Computed values

HfGe2SiO8 (P3, #143) was studied in DFT-PBE, where its volume equals 19.9 Å³/atom.

CuZnO2 (P-4m2, #115) was studied in MACE-MPA-0 (machine-learned potential), where its formation energy equals -1.01 eV/atom.

PbNaAgSnSe4 (C2) (at 2 GPa) was studied in HSE06@PBE, where its calculated band gap equals 1.66 eV.

LuBiAl2O6 (P4/mmm, #123) was studied in DFT-PBE, where its formation energy equals -2.53 eV/atom.

Within optB88-vdW, HfZrCN (P3m1, #156) (remark: without LO-TO splitting) is found to have a highest zone-center phonon frequency of 695 cm-1.

Within GW (G0W0 from PBE), GaYN2 (P3m1, #156) is found to have a calculated smallest direct gap of 1.498 eV.

Within DFT-PBE, Fe3Pt2Ni3 (P4mm, #99) is found to have a density of states within about 0.2 eV of the Fermi level of 0.849 states/eV per atom, a spin polarisation near the Fermi level of -44.24 % and a largest spin moment on one atom of 2.877 μB.

Within DFT-PBE, Al3GaN2As2 (Fmm2, #42) is found to have a volume of 16.3 Å³/atom.

ilmenite-type manganese metatitanate (-3% equibiaxial strain in (0001)) was studied in DFT-r2SCAN, where its net magnetic moment equals 0.00 μB/atom.

InGaSb2 (P3m1, #156) (ε_biax = -3.6% in the (10-10) plane, all other strains zero) was studied in DFT-PBEsol, where its mean distance to the nearest neighbour equals 2.630 Å, its shortest distance from Sb to its first shell of neighbours equals 2.587 Å and its longest distance from Sb to its first shell of neighbours equals 2.742 Å.

Within DFT (LDA), cubic vanadium(II) oxide (remark: not the ground state; doubtful; without LO-TO splitting) is found to have a highest zone-center phonon frequency of 265 cm-1.

Within DFT-PBE, RbLaSi4 (Pmmm, #47) is found to have a volume of 27.6 Å³/atom.